Calculated properties

Within PBEsol ΔSCF on r2SCAN+rVV10 geometries, a Pt atom (in C8H13Pt; bonded to 7 C, and to Si of the surface) of reacted Pt(MeCp)Me3 (split into C8H13Pt (on Si) and CH3 (on Si)) on bare, unpassivated NiSi(010) (space group No. 62, Pnma setting, b shortest) (coverage 0.89 × 10¹⁴ cm⁻²) (remark: not checked against measurements; the thin slab distorts; the surface is metastable, as it has a lower form; other products may be lower; less sure for a transition metal in a compound) is found to have a core-level Pt 4f7/2 binding-energy shift (relative to Pt bonded to 8 C in gaseous Pt(MeCp)Me3, after adding the adsorbate-free surface's work function) of -0.98 eV.
A Pt atom (bonded to 4 C, and to Ti of the surface) of intact adsorbed Pt(MeCp)Me3 on bare TiN(100) (coverage 0.86 per nm²) was studied in r2SCAN ΔSCF on r2SCAN+rVV10 geometries (remark: not checked against measurements; partly dissociated, with a bond stretched by over 18%; less sure for a transition metal in a compound), where its core-level Pt 4f7/2 binding-energy shift (relative to Pt bonded to 8 C in gaseous Pt(MeCp)Me3, after adding the adsorbate-free surface's work function) equals -3.47 eV, its initial-state part of the Pt 4f7/2 shift (relative to Pt bonded to 8 C in gaseous Pt(MeCp)Me3, after adding the adsorbate-free surface's work function) equals -1.30 eV and its final-state (screening) part of the Pt 4f7/2 shift (relative to Pt bonded to 8 C in gaseous Pt(MeCp)Me3, after adding the adsorbate-free surface's work function) equals -2.17 eV.
Within PBEsol ΔSCF on r2SCAN+rVV10 geometries, a Pt atom (in C8H13Pt; bonded to 4 C, and to 4 W of the surface) of reacted Pt(MeCp)Me3 (split into C8H13Pt (on W) and CH3 (on W)) on clean (110) surface of tungsten (coverage 0.88 × 10¹⁴ cm⁻²) (remark: not checked against measurements; other products may be lower; less sure for a transition metal in a compound) is found to have a core-level Pt 4f7/2 binding-energy shift (relative to Pt bonded to 8 C in gaseous Pt(MeCp)Me3, after adding the adsorbate-free surface's work function) of -1.42 eV.
Within r2SCAN ΔSCF on r2SCAN+rVV10 geometries, a Pt atom (in C9H15Pt; bonded to 8 C) of the adsorbed product of the step Pt(MeCp)Me3 → C9H15Pt* + H* (Pt(MeCp)Me3 dissociates at a C-H bond of the ring's methyl) on bare Ru(0001) (coverage 0.99 per nm²) (remark: not checked against measurements; the product may have lower forms; a charge-transfer final state, so the main line may lie higher; less sure for a transition metal in a compound) is found to have a core-level Pt 4f7/2 binding-energy shift (relative to Pt bonded to 8 C in gaseous Pt(MeCp)Me3, after adding the adsorbate-free surface's work function) of -0.34 eV and a final-state (screening) part of the Pt 4f7/2 shift (relative to Pt bonded to 8 C in gaseous Pt(MeCp)Me3, after adding the adsorbate-free surface's work function) of -2.26 eV.